Compound & Symmetry & Functional & me* [m_e] \\
\hline
Hf₃O₈Si & C2/m & DFT-PBE & 0.68 \\